Calculations on the Sn2HgS3(001) surface (space group I4/mmm, tetragonal) (17.7 Å thick) with HSE06 yield an average DOS within approximately ±0.2 eV of the Fermi level of 0.075 states/eV per atom. With SG4, we obtain for the ordered In0.5Al0.5Se(100) surface (space group I4/mcm, tetragonal) (4.1 Å thick) an EA of 5.07 eV. Calculations on MnRuBi2P2 (space group Pm, monoclinic) with PBEsol+SOC yield a calculated VBM–CBM gap of 0.00 eV. Calculations on a neutral Cu interstitial in Au2AgCuIn2 (space group P-4m2) (24-atom cell) with HSE06 yield an average DOS within approximately ±0.4 eV of the Fermi level of 0.298 states/eV per atom. Calculations on the Ru4Ni(001) surface (space group Immm, orthorhombic) (13.1 Å thick) with SOGGA yield an average DOS within approximately ±0.2 eV of the Fermi level of 1.131 states/eV per atom. With HSE06, we obtain for the CdIn4As4Se(11-20) surface (space group R3m, rhombohedral) (6.5 Å thick) a calculated smallest direct gap of 1.383 eV. In experiments on undoped Mg2SiO4 (forsterite, Pnma), the band gap is 8.8 eV (298 K, approximate value). Calculations on Co incorporated on the Si sublattice in magnesium orthosilicate (space group P-3m1, trigonal) (1 out of 6) with LDA+U yield a calculated largest energy gap near the Fermi level of 2.357 eV and a calculated energy separation between the highest filled and lowest empty states of 1.369 eV. Experiment gives CdTe (F-43m) a work function of 5.7 eV (p-type, approximate value). With r2SCAN, we obtain for the cadmium telluride(001) surface (space group Pmmn, orthorhombic) (13.8 Å thick) an E_vac − E_F of 4.53 eV. Calculations on Pb4Bi2IBr (space group P2/m, monoclinic) with PET-MAD-S 1.6 (machine-learned potential) yield a volume of 37.1 Å3/atom. Calculations on Ti3Rh3Pt3CuPd2 (space group P-1) with SCAN+rVV10 yield an average DOS within approximately ±0.4 eV of the Fermi level of 0.501 states/eV per atom. Calculations on Li incorporated on the Co sublattice in A15 V3Co (1 out of 8) with r²SCAN+rVV10 yield an average DOS within approximately ±0.4 eV of the Fermi level of 0.972 states/eV per atom. With PBEsol, we obtain for orthorhombic copper germanide an average DOS within approximately ±0.2 eV of the Fermi level of 0.277 states/eV per atom. Calculations on IrPt2S6 (space group C2/m) with HSE06+D3(BJ) yield an average DOS within approximately ±0.4 eV of the Fermi level of 0.306 states/eV per atom. With LDA, we obtain for Sb incorporated on the Si sublattice in tristrontium silicate (space group P4/ncc, tetragonal) (1 out of 4) a calculated largest energy gap near the Fermi level of 2.184 eV and a calculated energy separation between the highest filled and lowest empty states of 0.300 eV. Calculations on Cu substituting for Bi in rhombohedral BiAlO3 (space group R3c) (1 in 8) with vdW-DF-cx yield a calculated largest energy gap near the Fermi level of 2.478 eV and a calculated energy separation between the highest filled and lowest empty states of 0.220 eV. With PBEsol, we obtain for Sn incorporated on the Bi sublattice in Na2YBiTe4 (space group P2/m, monoclinic) (1 out of 4) a substitutional energy of 0.36 eV. Calculations on ScHCl (space group R-3m, rhombohedral) with SG4 yield an average DOS within approximately ±0.4 eV of the Fermi level of 0.243 states/eV per atom. Calculations on a neutral Ta-on-Y antisite (site 2 of 2) in Y3TaPt12 (space group P4/mmm) (32-atom cell) with HISS yield an average DOS within approximately ±0.4 eV of the Fermi level of 0.206 states/eV per atom. With r²SCAN+D3(BJ)-ATM, we obtain for the SrRh2O6(11-20) surface (space group P-31m, trigonal) (10.4 Å thick) a maximum local spin moment of 0.702 μB. Calculations on Mg incorporated on the Ni sublattice in LaNiO2 (space group P4/mmm, tetragonal) (1 out of 8) with HSE06 yield an average DOS within approximately ±0.4 eV of the Fermi level of 0.068 states/eV per atom, a spin polarization ratio near the Fermi energy of 12.67 %, a total magnetic moment per cell of 1.048 μB and a maximum local spin moment of 1.090 μB. With PBEsol, we obtain for WRu2Zn (space group Fm-3m) a volume of 13.9 Å3/atom. With r2SCAN, we obtain for Pt incorporated on the Co sublattice (next to 1 Co, 2 Fe, 7 Ni and 2 Pd) in Fe3Co3PdNi9 (space group Pm, monoclinic) (1 out of 6) a substitutional energy of -0.27 eV. With vdW-DF3-opt2, we obtain for a neutral Bi monovacancy in Bi2AsSe (space group R-3m, rhombohedral) (vs. pure elements, 28 atoms/cell) (remark: doubtful: it includes the strain energy of another functional's geometry) an energy of formation of -0.03 eV. With r2SCAN, we obtain for Cl incorporated on the S sublattice in Sc6Te3SeS2 (space group C2/m, monoclinic) (16.7% Cl-doped) a cell parameter a of 6.823 angstrom, a length of lattice vector b of 11.82 angstrom, a length of lattice vector c of 6.926 angstrom, an average nearest-neighbor distance at the 6-coordinate dopant site of 2.826 angstrom and a lattice volume change on a per-atom basis of 0.963 %.